Task: estimate the DFT-r2SCAN result for NaCr$_{2}$O$_{3}$ [#164].
Answer: ρ$_{calc}$ 4.71 g/cm3, energy above the lowest-energy combination of other phases 171 meV per atom and cohesive energy of the solid 4.79 eV per atom

Q: What does DFT-PBE give for A15 trichromium silicide?
A: The ρ$_{calc}$ is 6.65 g/cm3, the cohesive energy of the solid is 4.57 eV per atom and the total density of states (TDOS) at E$_{F}$ is 0.69 per eV per atom.
Measurements on Cr3Si (Pm-3n) find a density of 6.52 g/cm³ (A15, pycnometric).

Q: What does DFT-r2SCAN give for Ni$_{3}$Bi$_{2}$Se$_{2}$ [#166]?
A: The ρ$_{calc}$ is 9.39 g/cm3, the energy above the lowest-energy combination of other phases is 80 meV per atom, the cohesive energy of the solid is 3.52 eV per atom and the total density of states (TDOS) at E$_{F}$ is 0.44 per eV per atom.
In experiments on Ni3Bi2Se2 (Bi2Ni3S2 type (parkerite), C2/m), the density is 9.21 g/cm³ (single crystal, X-ray density, X-ray diffraction).

Task: estimate the DFT-r2SCAN result for Co$_{3}$In$_{2}$S$_{2}$ [#166].
Answer: ρ$_{calc}$ 7.03 g/cm3, energy above the lowest-energy combination of other phases 74 meV per atom, cohesive energy of the solid 3.88 eV per atom and total density of states (TDOS) at E$_{F}$ 0.07 per eV per atom